First-principles data

| Formula | Symmetry | Case | Method | Remark | Result |
|---|---|---|---|---|---|
| HfZrO4 | Pc | Si_Hf–Sr_Hf complex, polar orthorhombic phase, Hf and Zr in alternate (001) planes, charge -2, atom: Si with 4 O at 1.66 to 1.72 Å, part of the defect | r2SCAN ΔSCF | such values missed their lab check; the frozen core may make Si's shifts 10 to 20% too large | core-level Si 2p binding-energy shift (relative to Si on Hf's site at charge 0) -0.42 eV; initial-state part of the Si 2p shift (relative to Si on Hf's site at charge 0) -0.33 eV; final-state (screening) part of the Si 2p shift (relative to Si on Hf's site at charge 0) -0.09 eV |
| W(110)/m-HfO2(010)/W(110) (+5.6 O/nm²) | - | O atom (bonded to 1 W at 1.99 Å and 2 Hf at 2.09 to 2.14 Å; 2.2 Å from the defect's centre; 2.1 Å into the monoclinic HfO2(010) from the electrode's outer plane) at an O vacancy (1.8 Å into the monoclinic HfO2(010) from the electrode's outer plane) in a stack | r²SCAN | one small model of the interface | Bader charge of O (ground state) -1.30 e; gain of electrons on the atom with a core hole (in the bands within about 1 eV of the Fermi level) -0.03 |
| water attack on the SiN_x model cluster Si(NH2)3-NH2 in the aqueous phase with rupture of the Si–N bond | - | associative path, 1 extra explicit water, pure water | r2SCAN-D4/SMD//B3LYP-D4 | this method missed its lab check | Gibbs energy of the reactant complex relative to the separated reactants (25 °C) 5.9 kJ/mol; Gibbs energy of the first transition state relative to the separated reactants (Si-O forms and 2 H transfers, 25 °C) 75.8 kJ/mol; Gibbs energy of the intermediate relative to the separated reactants (adduct, 25 °C) -4.7 kJ/mol; Gibbs energy of the product complex relative to the separated reactants (25 °C) -49.3 kJ/mol |
| CH3O(ads) → HCHO(ads) + H(ads) on Al/Cu-terminated η2-CuAl(001) in the b < c < a axis setting | - | - | optB88-vdW//rev-vdW-DF2 | the same calculation in rev-vdW-DF2 missed its lab check | activation barrier from the adsorbed reactant 1.46 eV |
| ZrSiO4 | I41/amd | N on O's site next to N on O's site, in its lowest form at each charge | HSE06 | the pair may not be bound; not checked against measurements | relaxation volume (charge -2, Fermi level at the valence band top) 7.7 Å³; relaxation volume (charge -2, Fermi level at the conduction band bottom) -1.1 Å³; slope of the formation energy with tensile biaxial strain in the (001) plane (charge -2, Fermi level at the valence band top) -102 meV/%; slope of the formation energy with tensile strain under uniaxial stress along [100] (charge -2, Fermi level at the valence band top) -49 meV/% |
| monoclinic HfO2 | - | v_O–v_O complex, first O site 4-coordinate by Hf, mean 2.20 Å, second O site 3-coordinate by Hf, mean 2.08 Å, spin-only moments 1 μB (charge +1) and 0 μB (charge 0) | DD-r2SCAN | such values missed their lab check | relaxation energy (charge +1, from the geometry of charge 0) 0.80 eV; Huang Rhys factor (charge +1, from the geometry of charge 0) 26; effective phonon energy (charge +1, along the +1/0 configuration coordinate) 23 meV; relaxation energy (charge 0, from the geometry of charge +1) 0.77 eV; Huang Rhys factor (charge 0, from the geometry of charge +1) 26; effective phonon energy (charge 0, along the +1/0 configuration coordinate) 22 meV |
| amorphous phase of In-Ga-Zn-O with 2:1:2 cation stoichiometry | - | O atom (bonded to 2 Ga and 2 Zn; 3.93 Å from the defect) at an O vacancy with one H 2.3 Å away (charge -1; as H on metal; the missing O was bonded to 2 In and 1 Zn; the metals nearest to the vacant site are In at 1.6 Å, In at 1.8 Å, Zn at 2.3 Å, Zn at 2.8 Å and Zn at 3.3 Å) | r²SCAN | not checked against measurements; a learned potential made the glass; metals trap two of the electrons, and in HSE06 such forms are almost never as stable as charge +1; without the cell's charged background, about 0.2 eV higher per unit of positive charge; with the core hole its sign may differ | initial-state O 1s binding-energy shift (relative to its element's mean in the defect-free film) 0.42 eV; initial-state O 1s binding-energy shift (relative to the same atom without the defect) 0.07 eV |
| GaN | - | Mn_Ga–S_N complex, charge +1, Cs symmetry, local vibrational mode: the 3rd highest of 3, in a phonon gap | HSE06 at r2SCAN's lattice | its lab check passed, but had no case like this | harmonic wavenumber 369 cm-1 |
| fluorinated hexagonal wurtzite (P6_3mc) ZnO(10-10) with 11.9 F/nm² | - | ligand transfer F* + Al(CH3)3 → CH3* + AlF(CH3)2, which hands CH3 to a top Zn atom (originally bonded to 4 F and 1 O; already with 1 CH3 in place of as many F; already 4.5 Å from its original site), 1.34 nm² surface cell | rev-vdW-DF2//r2SCAN+rVV10 | r2SCAN+rVV10 missed its lab check on barriers; a higher saddle may lie on the way; a lower path may exist; a more strongly bound state lies off this path; the barrier may be largely the molecule's release from another site; the surface is metastable, as it has a lower form | overall barrier (largest rise from any state to a later one, desorption included) 1.24 eV |
| Si | - | S_Si–Sb_Si complex, charge-state-specific ground-state geometry | HSE06 | - | lowest principal value of the elastic dipole (positive if it expands the crystal) (charge +1, Fermi level at the valence band top) 1.8 eV; middle principal value of the elastic dipole (positive if it expands the crystal) (charge +1, Fermi level at the valence band top) 1.8 eV; highest principal value of the elastic dipole (positive if it expands the crystal) (charge +1, Fermi level at the valence band top) 15.0 eV |
| iodine transfer to the surface (MoI4* → MoI3* + I*) on tetragonal MoSi2(112) with Si termination and an initial Si adatom density of 16.9 nm⁻² | - | surface cell area 1.24 nm² | harmonic transition-state theory on RPBE//rev-vdW-DF2 | the layer has a lower arrangement that the search missed; the surface itself rearranges; counts from the reactant's rearranged layer; may be too fast, as any rise to the separated fragments isn't counted | log10 of the reaction probability per collision from the gas (300 °C) 0.0 |
| aniline adsorbed on bare amorphous Al2O3 | - | adsorbed without dissociation, 0.90/nm² | HSE06-D3//r2SCAN+rVV10 | not checked against measurements; one small patch, and a learned potential made the glass | adsorption energy (negative if bound) -1.87 eV |
| ZrS2 | P-3m1 | 1T polytype, in shear on (0001) along [-1100], other stresses relaxed | r2SCAN+rVV10 | the indices depend on the axes' setting, which may be turned 180° about c from the usual one | distance between the Zr-S neighbours that the load stretches most (at 0% shear strain) 2.566 Å; distance between the Zr-S neighbours that the load stretches most (at 1.4% shear strain) 2.566 Å; distance between the Zr-S neighbours that the load stretches most (at 3.5% shear strain) 2.566 Å; distance between the Zr-S neighbours that the load stretches most (at 7% shear strain) 2.567 Å; distance between the Zr-S neighbours that the load stretches most (at 10.5% shear strain) 2.567 Å; distance between the Zr-S neighbours that the load stretches most (at 12.2% shear strain) 2.567 Å |
| bare Rh(111) surface | - | surface Rh atom (bonded to 9 Rh, and to C of the adsorbate; 0.1 Å above the adsorbate-free surface's top heavy atom) beside intact adsorbed CoCp2, areal coverage of 1.01 per square nanometer | PBEsol ΔSCF on r2SCAN+rVV10 geometries | its lab check passed, but had no case like this; partly dissociated, with a bond stretched by over 18%; includes a rearrangement of the slab | core-level Rh 3d5/2 binding energy (from the Fermi level, calibrated to one measured line) 307.00 eV; core-level Rh 3d5/2 binding-energy shift (relative to the substrate's own line) -0.22 eV |
| diamond (C) | - | Al_C–Mg_C complex, charge-state-specific ground-state geometry | DD-r2SCAN | - | relaxation volume (charge -1, Fermi level at the valence band top) 16.5 Å³; relaxation volume (charge -1, Fermi level at the conduction band bottom) 15.6 Å³; slope of the formation energy with tensile biaxial strain in the (001) plane (charge -1, Fermi level at the valence band top) -863 meV/%; slope of the formation energy with tensile strain under uniaxial stress along [110] (charge -1, Fermi level at the valence band top, minimum over orientations) -591 meV/%; slope of the formation energy with tensile strain under uniaxial stress along [110] (charge -1, Fermi level at the valence band top, maximum over orientations) -264 meV/% |
| a shorted capacitor of tetragonal (P4mm) PbTiO3 (001) between VN(001) electrodes | - | 16 cation planes thick, ending in TiO2 below and PbO above, rock-salt VN strained to fit the film, abrupt single-domain model | r2SCAN+rVV10 | not checked against measurements; the electrode is strained by up to 5.3%; carriers spilled into the film in r2SCAN+rVV10, so barriers and fields reflect a pinned band edge, not the interface | voltage on the top electrode that makes both polarities equally stable (to first order) -0.15 V |
| amorphous phase of In-Ga-Zn-O with 1:4:1 cation stoichiometry | - | O atom (bonded to 1 In, 2 Ga and 1 Zn; 2.53 Å from the defect) at an O vacancy holding one H (charge -1; as H on metal; the missing O was bonded to 1 In and 2 Ga; nearest metals In at 1.7 Å, Ga at 1.9 Å, Ga at 1.9 Å, Ga at 3.2 Å and Ga at 3.6 Å) | HSE06 on r2SCAN geometries | such values missed their lab check; a learned potential made the glass; metals trap two of the electrons, and in HSE06 such forms are almost never as stable as charge +1 | quadrupole coupling C_Q of ¹⁷O -3.53 MHz |
| α-cristobalite SiO2(101) slab with single (Q3) silanols at a coverage of 4.9 nm⁻² | - | C atom (in C6H20GeHfN3O3; bonded to 3 H and N; one of 6 alike) of the adsorbed product of the step Ge-O-H* + Hf(NMe2)4 → Ge-O-Hf(NMe2)3* + HNMe2 (earlier: GeCl4 binds at O-H and loses Cl as HCl, then H2O replaces the grafted group's Cl with OH, releasing HCl (three times)), areal coverage of 0.61 per square nanometer | PBEsol ΔSCF on r2SCAN+rVV10 geometries | not checked against measurements; the product may have lower forms | core-level C 1s binding-energy shift (relative to C bonded to 3 H and N in gaseous Hf(NMe2)4, a mean over 8 such atoms) -0.33 eV |
| Si(001) with an overlayer of SiO2 (model 3) | - | Si vacancy (charge -2; 3.4 Å into the Si from the interface; nearest its centre are Si at 0.8 Å, Si at 2.1 Å and Si at 2.2 Å) in a stack | PBEsol on HSE06 geometries | atoms' shifts narrowly missed their lab check; one small model of the interface | initial-state Si 2p binding-energy shift caused by the defect (one atom 0.8 Å from the defect's centre) -0.04 eV; initial-state Si 2p binding-energy shift caused by the defect (one atom 2.1 Å from the defect's centre) -0.82 eV; initial-state Si 2p binding-energy shift caused by the defect (one atom 2.2 Å from the defect's centre) -0.43 eV; initial-state Si 2p binding-energy shift caused by the defect (one atom 2.3 Å from the defect's centre) -0.78 eV; initial-state Si 2p binding-energy shift caused by the defect (one atom 3.0 Å from the defect's centre) -0.40 eV; initial-state Si 2p binding-energy shift caused by the defect (one atom 3.4 Å from the defect's centre) -0.80 eV |
| monoclinic ZrO2 | P21/c | N on O's site, on the O site with 3 Zr neighbours at a mean 2.09 Å, net spin 1 μB at charge +4 and 0 μB at charge +3, in a metastable form at charge +3 | DD-r2SCAN | it has rearranged away from the named sites; one charge is never the lowest (negative U); such values missed their lab check | vertical emission energy if radiative (electron capture at charge +4) 1.97 eV; vertical photoionization energy (electron release from charge +3) 5.59 eV |
| a C dangling bond (backed by three C, a C on a Si site of the top layer) with added SH near the interface of SiO2 on the polar faces of 4H-SiC (model 4) | - | 1.1 Å into the 4H-SiC from interface 1, the Si face, (0001), of 4H-SiC against SiO2 | TASK | one site in one model; one charge is only metastable; a lower structure may be missing; the passivant also bonds to other atoms; its rebonding leaves an atom further out short of a bond; its depth differs with its charge; the same calculation in HSE06 missed its lab check | transition level above valence band of 4H-SiC (+2/+1) -0.43 eV; transition level above valence band of 4H-SiC (+2/0) -0.44 eV |
| a parallel bilayer of CdI2-type ZnCl2 on GaS midway between AbbA BcA and AbbA CaB stacking | - | sites lettered from the bottom, anions in capitals, strained to a common lattice | LDA | not checked against measurements | energy relative to AbbA BcA stacking 10.77 meV per unit cell; interlayer spacing between the facing atomic planes 3.139 Å; electrostatic potential step (vacuum above minus below) 84.9 mV |
| β-Si3N4(0001) with NH2 and NH coverages of 6.0 and 6.0 nm⁻² | - | etch step (*N)2(*NH)SiF + HF(g) + H2O(g) → (*N)2SiF2···*NH2 + H2O(g) (HF adding across the Si-N back bond (to *NH), with H2O as the proton's relay; biaxially strained by -2%), 1.44 nm² surface cell | r2SCAN+rVV10 | other bonds change too | zero-point correction to the activation barrier (from the adsorbed state) -0.01 eV; zero-point correction to the transition-state energy (relative to the separated reactants) 0.18 eV; zero-point correction to the reaction energy (from the separated reactants to the separated products) 0.14 eV |
| first intermediate in the aqueous oxidation of the Si-Si bond of Si(OH)3-Si(SiH3)2GeH3 (a cluster model of SiGe) by peracetic acid | - | 3 further explicit waters, etchant at 1 mol/L, multistep oxidation; at this point: adduct | ωB97M-V/SMD//B3LYP-D4 | - | Si-Si Wiberg bond order (bond to the leaving group) 0.78; intrinsic atomic orbital charge on the central Si 1.57 e; intrinsic atomic orbital charge on the leaving Si -0.22 e |
| amorphous Ga-Zn oxide (Ga:Zn = 1:1) | - | Zn atom (with a share of the trapped electrons; neighbours O at 1.94 and 1.98 Å; nearest metal Zn at 2.58 Å; 2.56 Å from the defect) at an O vacancy holding one H (charge -1; as H on metal; the missing O was bonded to 1 Ga and 3 Zn; nearest metals Ga at 1.8 Å, Zn at 2.6 Å, Zn at 2.6 Å, Zn at 2.7 Å and Ga at 2.8 Å) | r²SCAN | such values missed their lab check; a learned potential made the glass; metals trap two of the electrons; includes a lasting rearrangement of the glass | quadrupole coupling C_Q of ⁶⁷Zn 41.1 MHz; field-gradient asymmetry η 0.52 |
| a-Al2O3/β-Ga2O3(-201) | - | Ga atom (bonded to 5 O at 1.84 to 2.07 Å; 2.3 Å from the defect's centre; 6.9 Å into the β-Ga2O3 from the other interface) at an O vacancy (charge +2; 6.0 Å into the β-Ga2O3 from the interface) in a stack | HSE06 | one small model of the interface; the glass has partly ordered | intrinsic-atomic-orbital (IAO) charge of Ga (ground state) 1.14 e |
| Ti5Si3 | P63/mcm | dissolved Nb, rich limits set by the pure elements or spontaneous vacancies, ignoring other compounds | RPBE on r2SCAN geometries | not checked against measurements | equilibrium activation energy of diffusion as an interstitial, from its most stable site (Ti-rich) 3.46 eV; equilibrium activation energy of diffusion as an interstitial, from its most stable site (Si-rich) 4.66 eV |
| GaAs | - | F_As defect | DD-RSH-CAM | a charge may not be stable | lowest stable charge -1 e |
| the aqueous cleavage of the Si-H bond of SiH(SiH3)(OH)-H (a cluster model of silicon) by HF | - | 3 further explicit waters, etchant at 1 mol/L, associative path | LC-ωPBE-D3(BJ)/SMD//B3LYP-D4 | this method missed its lab check | Gibbs energy barrier at 25 °C (largest rise from the reactants or any minimum reached first) 66.5 kJ/mol; log10 of the Eyring rate per bond in s⁻¹ (25 °C, 1 mol/L of etchant) 1.1 |
| bare rutile GeO2(110) | - | ordered monolayer of the carboxylic acid C9H18O2 (R-COOH → RCOO* + H*, R = octyl, H* on a surface anion), 2.8 molecules per nm², 1 per cell | rev-vdW-DF2 | sensitive to the slab's thickness | number of gauche bonds in the tails 0 per cell; mean number of bonds to the surface 2 per molecule; mean bond length from the molecule's O to the surface's Ge 2.02 Å |
| TiC | Fm-3m | P migration by the interstitial mechanism, at rest P takes a site of C and pushes that atom out | RPBE + harmonic transition-state theory on rescaled r2SCAN geometries and vibrations | not checked against measurements; the lowest interstitial has a host atom off its site, which may take a high barrier to reach; in the undisturbed crystal it would dissolve less, bind to vacancies more strongly and perhaps move faster; a lower path may have been missed; most of the impurity would be trapped at vacancies, so a measured diffusivity would be lower; reaching this path from the most stable site may cost more | log10 of the diffusivity in m²/s (100 °C) -53.3; log10 of the diffusivity in m²/s (400 °C) -32.8; log10 of the diffusivity in m²/s (800 °C) -23.3; activation energy of diffusion (Arrhenius slope at 400 °C) 3.40 eV; log10 of the diffusion prefactor D0 in m²/s (400 °C) -7.3 |
| bilayer of GaSe-type Ga2SeTe (Te-Ga-Ga-Se from the bottom) on ZrSe2 in AbC AccA stacking | - | stacking notation starts at the bottom, capitals mark anions, common in-plane lattice imposed on the layers | LDA | not checked against measurements; rough, as the gap is nearly or fully closed | valence band maximum relative to the vacuum above -5.183 eV; conduction band minimum relative to the vacuum above -5.240 eV |